formula	case	theory	remark	result
surface decomposition of CH3CCH3* to CH3CCH2* + H* on the Al termination of Ni2Al3(10-11)	-	r2SCAN+rVV10//rev-vdW-DF2	not checked against measurements	reaction energy (each species adsorbed separately) -0.04 eV
GaF3(01-12) with one added GaF3 unit	ligand transfer F* + Hhfac → hfac* + HF, which hands hfac to the added Ga atom (originally bonded to 6 F), 2.01 nm² cell	RPBE//r2SCAN+rVV10	not checked against measurements; a surface atom is also pulled from its site	reaction energy (from the most strongly bound state found to the separated products) 0.66 eV
Ge(111) with every top Ge atom bearing a single F	etch step (*Ge)GeF3 + F(g) → *Ge• + GeF4(g) (F• breaking the last Ge-Ge back bond; once the site has reacted with 2 F2), cell area 1.25 nm²	r2SCAN+rVV10	not checked against measurements; an adsorbed atom starts beneath the surface; its electronic state is in doubt	reaction energy (from the separated reactants to the adsorbed products, before desorption) -3.58 eV; desorption energy of the gaseous product 0.50 eV
hydroxylated β-Ga2O3(010) with surface densities of 5.8 nm⁻² terminal OH and 5.8 nm⁻² bridging OH	etch step *Ga + *OH + HF(g) + NH3(g) → *Ga-F + H2O(g) + NH3(g) (HF turning OH into H2O, with NH3 as the proton's relay), in-plane cell area of 1.37 nm²	RPBE//r2SCAN+rVV10	not checked against measurements	reaction energy (from the separated reactants to the separated products) -0.03 eV; reaction energy (from the separated reactants to the separated products, at the best site found) -0.51 eV; reaction energy (from the separated reactants to the adsorbed products, before desorption) -1.06 eV
reaction O2* → 2 O* on Ru(10-15) precovered with 0.6 cymene per nm²	1.69 nm² cell, cymene: p-cymene	r2SCAN+rVV10//rev-vdW-DF2	not checked against measurements; an adsorbed state may be short-lived; it may split as it lands; the search may have missed a lower arrangement of the layer	reaction energy (each species adsorbed separately) -3.63 eV
F-covered Ti(0001) (7.6 F atoms per nm² on the terrace)	etch step *TiF2 + *F → TiF3(g) (the Ti is an adatom, and takes F from the terrace), cell area 1.19 nm²	RPBE//r2SCAN+rVV10	not checked against measurements; its electronic state is in doubt; r2SCAN+rVV10's magnetism here may be an artefact	reaction energy (to the adsorbed products, before desorption) 0.56 eV
the reaction Me-amd* → CH3CNCH3* + CH3N* on Al/Cu-terminated η2-CuAl(001) (axes b < c < a)	Me-amd: N,N'-dimethylacetamidinate	optB88-vdW//rev-vdW-DF2	not checked against measurements	reaction energy (each species adsorbed separately) 0.30 eV
the reaction Ir(cod)(Cp)* → Ir(Cp)* + cod* on Ir(100)	cod: 1,5-cyclooctadiene	rev-vdW-DF2	this method puts whole depositions too far uphill	reaction energy (each species adsorbed separately) -3.32 eV
BPSG with an atomic ratio B:P:Si = 3:2:14 (modeled as Si28B6P4O75)	reaction P=O + H2 → P(H)-OH of one molecule with one P=O bond, one typical site, bond length 1.45 Å, first shell of attacked P: O at 1.45, 1.57, 1.57, 1.58 Å, first shell of double-bonded O: 1 P	rev-vdW-DF2 on r2SCAN+rVV10 geometries	the same calculation in r2SCAN+rVV10 missed its lab check on reaction energies; the glass is a bond-switching model	reaction energy (from the free gas and the empty glass, negative if favourable) 0.65 eV
elementary step CO_ads → C_ads + O_ads at the Al-terminated NiAl(100) surface	-	RPBE//rev-vdW-DF2	not checked against measurements	reaction energy (each species adsorbed separately) -1.76 eV
hydrogen transfer from adsorbed SiH3OCH(CH2N(CH3)2)(CH3) to the Ni(111) surface leaving adsorbed SiH2OCH(CH2N(CH3)2)(CH3)	-	r2SCAN+rVV10//rev-vdW-DF2	not checked against measurements	reaction energy (each species adsorbed separately) -2.37 eV
the reaction HF* → F* + H* on Pt(111)	-	RPBE//rev-vdW-DF2	not checked against measurements	reaction energy (each species adsorbed separately) 0.74 eV
reaction SiBrI2* → SiI2* + Br* on Si-terminated ZrSi2(021) (axes c < a < b)	-	RPBE//rev-vdW-DF2	not checked against measurements	reaction energy (each species adsorbed separately) -0.89 eV
surface reaction Si3H8* → SiH3SiH2SiH2* + H* over PtSi(011), Si-terminated, axes b < a < c, with a preadsorbed F density of 5.1 per nm²	A = 1.58 nm²	r2SCAN+rVV10//rev-vdW-DF2	not checked against measurements; it may split as it lands	reaction energy (each species adsorbed separately) -0.01 eV
reaction SiHCl3* → SiHCl2* + Cl* on Si-terminated tetragonal WSi2(112) precovered with 4.0 N(CH3)2 per nm²	A = 1.24 nm²	RPBE//rev-vdW-DF2	not checked against measurements	reaction energy (each species adsorbed separately) 0.56 eV
elementary step cyclo[CCH2CHCHCCH2CHCH]* → cyclo[CCH2CHCHCCHCHCH]* + H* on the Rh(100) surface	-	optB88-vdW//rev-vdW-DF2	not checked against measurements	reaction energy (each species adsorbed separately) -0.05 eV
RuAl(110) with 9.0 F per nm² on the terrace	etch step *RuF3 + *F → RuF4(g) (the Ru is an adatom, and takes F from the terrace), cell area 1.00 nm²	r2SCAN+rVV10	not checked against measurements; includes a rearrangement of the surface; its electronic state is in doubt; other bonds change too; r2SCAN+rVV10's magnetism here may be an artefact; the initial surface has a lower form	reaction energy (to the adsorbed products, before desorption) 0.58 eV
α-cristobalite SiO2(101) with 4.9 single silanols per nm²	reaction In-O-H* + ZnEt2 → In-O-ZnEt* + C2H6 (next cycle's ligand exchange; following O-H* + InMe3 → O-InMe2* + CH4 and then O-InMe2* + H2O → O-InMe(OH)* + CH4 and then O-InMe(OH)* + H2O → O-In(OH)2* + CH4; the grafted In is bonded to one O and one OH of the surface), 1.63 nm² cell	RPBE//r2SCAN+rVV10	not checked against measurements; other bonds change too; the starting surface has a lower form	reaction energy (from the separated reactants to the separated products) -0.85 eV; reaction energy (from the separated reactants to the adsorbed products, before desorption) -0.61 eV; desorption energy of the gaseous product -0.24 eV
scission of Al(C2H5)Cl* into AlCl* and C2H5* on Al-terminated ZrAl3 (110) in the D0₂₃ (ZrAl3-type) structure	-	RPBE//rev-vdW-DF2	this method puts whole depositions too far uphill	reaction energy (each species adsorbed separately) 0.31 eV
reaction OH* → H* + O* on Al/Rh-terminated RhAl(110) precovered with 5.9 Al(CH3) per nm²	A = 1.01 nm²	RPBE//rev-vdW-DF2	not checked against measurements; the surface itself rearranges; an adsorbed state may be short-lived	reaction energy (each species adsorbed separately) 1.45 eV
the reaction H2* + Cl* → HCl* + H* on Si-terminated Mo5Si3(110)	-	rev-vdW-DF2	not checked against measurements	reaction energy (each species adsorbed separately) 0.90 eV
reaction of adsorbed SiH4 with adsorbed Br to give adsorbed SiH3 and HBr on the Si-terminated hexagonal MoSi2(10-11) surface	-	rev-vdW-DF2	not checked against measurements; the surface itself rearranges	reaction energy (each species adsorbed separately) 0.60 eV
reaction Al(dmap)(CH3)2* → Al(dmap)(CH3)* + CH3* on Al/Cu-terminated θ-CuAl2(101)	dmap: 1-dimethylamino-2-propoxide	rev-vdW-DF2	this method puts whole depositions too far uphill	reaction energy (each species adsorbed separately) -0.37 eV
amorphous ZnSnO3	reaction Sn-O + H2O → Sn-OH + H-O of one molecule with one Sn-O bond, at one 2.03 Å bond picked as typical, with the attacked Sn bonded to 6 O, and the leaving O to 1 Zn and 2 Sn at angles of 106° and 128° to the bond	PBE0-D3(BJ) on r2SCAN+rVV10 geometries	the same calculation in r2SCAN+rVV10 missed its lab check on reaction energies; a learned potential made the glass; other bonds change too; the search is unsure in glasses with a metal; the molecule falls apart with no barrier; the attacked bond doesn't fully break	reaction energy (from the free gas and the empty glass, negative if favourable) 0.93 eV
Si(100)-(2×1), with one H on each dimer atom	etch step H(g) → H (on the site's neighbour Si), with the surface's Si-Si parted (the first reaction of H• near the Si-Si back bond of (*Si)2(*SiH)SiH; biaxially strained by -2%), 1.14 nm² cell	rev-vdW-DF2//r2SCAN+rVV10	not checked against measurements	reaction energy (from the separated reactants to the product) -1.11 eV
non-crystalline SiC hydrogenated to 42 at.% H (cell formula Si40C44H60)	reaction Si-H + H2S → Si-SH + H2 of one molecule with one Si-H bond, one representative scissile bond of 1.51 Å, first coordination shells: 1 H and 3 C around the attacked Si, 1 Si around the leaving H	r2SCAN+rVV10	this method missed its lab check on reaction energies; the glass is a bond-switching model	reaction energy (from the free gas and the empty glass, with the by-product removed to the gas, negative if favourable) 0.55 eV
otherwise clean Si0.5Ge0.5(001)-2×1, strained to the lattice of Si (−2.0%)	reaction CH2* → CH* + H* (decomposition of an adsorbed fragment; the group's H moves to a surface Si atom that is two bonds from its site) bridging the two atoms of one dimer (Si and Si), 2.36 nm² cell	r2SCAN+rVV10	not checked against measurements; one random arrangement of the alloy	reaction energy 0.50 eV; reaction energy (to the product, at the best site found) 0.44 eV
step in which adsorbed Hf(CH3)2 and adsorbed H react to give adsorbed Hf(CH3) and adsorbed CH4 on Hf/N-terminated HfN(100)	-	optB88-vdW//rev-vdW-DF2	this method puts whole depositions too far uphill	reaction energy (each species adsorbed separately) 1.16 eV
F-covered bixbyite Y2O3(111) with 9.3 F atoms per nm²	etch step HCl(g) → Cl (on 1 Y) + H (on 1 O) (HCl splitting its H-Cl bond, starting over Y and O), cell area 1.94 nm²	rev-vdW-DF2//r2SCAN+rVV10	not checked against measurements; the surface has many forms, and lower ones may exist	reaction energy (from the separated reactants to the product) -1.42 eV
dissociation of adsorbed Al(Me-amd) into adsorbed Al and adsorbed Me-amd on Cu(111)	Me-amd: N,N'-dimethylacetamidinate	RPBE//rev-vdW-DF2	this method puts whole depositions too far uphill	reaction energy (each species adsorbed separately) 2.16 eV
step SiH2Cl2* → SiH2Cl* + Cl* on Cp-precovered CoSi(100) (Co/Si termination, 1.9 Cp nm⁻²)	A = 1.56 nm²	RPBE//rev-vdW-DF2	not checked against measurements	reaction energy (each species adsorbed separately) -0.02 eV
tetragonal SrTiO3(001) exposing a bare SrO surface plane	etch step F2(g) → 2 F (each on 2 Sr) (F2 breaking its F-F bond), cell area 1.21 nm²	r2SCAN+rVV10	not checked against measurements	reaction energy (from the separated reactants to the product) -4.60 eV